We ran r2SCAN+rVV10 on the (111) surface of Ru2P in Fm-3m (15.8 Å film) (remark: doubtful: it includes the strain energy of another functional's geometry) and found that its specific surface energy is 2.20 J m⁻².

We ran PBEsol on the InN5Sc2Y2 (100) surface in C2/m, monoclinic (film 9.5 angstroms in thickness) and found that its specific surface energy is 3.06 J m⁻².

We ran PBE on the C2GeSi (110) surface in P4/mmm, tetragonal (film 4.2 angstroms in thickness) and found that its specific surface energy is 0.90 J m⁻².

We ran MACE-MPA-0 (machine-learned potential) on a (010) slab of V3Ga (vanadium-gallium) in Cmmm, orthorhombic (film 8.3 angstroms in thickness) and found that its specific surface energy is 1.81 J m⁻².

When the AlBN2 (11-20) surface in P3m1, trigonal (film 8.6 angstroms in thickness) is calculated with r2SCAN+rVV10 (remark: doubtful: it includes the strain energy of another functional's geometry), the specific surface energy is 1.33 J m⁻².

When the (10-10) surface of wurtzite BeO in P63mc (11.7 Å film) is calculated with PW91 (remark: doubtful: it includes the strain energy of another functional's geometry), the specific surface energy is 1.38 J m⁻².

We ran PBEsol on the B2Co2La (100) surface in I4/mmm, tetragonal (film 7.1 angstroms in thickness) and found that its specific surface energy is 2.44 J m⁻².

We ran LDA on a (110) slab of NbP (niobium phosphide) in I4_1md, tetragonal (film 3.5 angstroms in thickness) (remark: doubtful: it includes the strain energy of another functional's geometry) and found that its specific surface energy is 2.51 J m⁻².

We ran LDA on the (100) surface of rutile GeO2 in P42/mnm (9.0 Å film) and found that its specific surface energy is 1.37 J m⁻².

We ran PBEsol on the (001) surface of W3Mo2 in C2/m (14.9 Å film) and found that its specific surface energy is 3.67 J m⁻².

We ran PBEsol on the (10-10) surface of WN in P63mc (7.5 Å film) and found that its specific surface energy is 1.63 J m⁻².

When the AgMg2Sn2 (001) surface in I4_1/amd, tetragonal (film 15.7 angstroms in thickness) is calculated with PBEsol, the specific surface energy is 0.58 J m⁻².

When the HfO4W (001) surface in P2_1/c, monoclinic (film 7.7 angstroms in thickness) is calculated with PBE (remark: doubtful: it includes the strain energy of another functional's geometry), the specific surface energy is 1.18 J m⁻².

When the Ge2NbTi (010) surface in Cmmm, orthorhombic (film 9.4 angstroms in thickness) is calculated with PBE (remark: doubtful: it includes the strain energy of another functional's geometry), the specific surface energy is 1.02 J m⁻².

When the MoN2Ta (10-10) surface in P-3m1, trigonal (film 9.9 angstroms in thickness) is calculated with PBEsol, the specific surface energy is 2.28 J m⁻².

We ran PBE on the AsLiSe2 (010) surface in Cc, monoclinic (film 8.1 angstroms in thickness) (remark: doubtful: it includes the strain energy of another functional's geometry) and found that its specific surface energy is 0.20 J m⁻².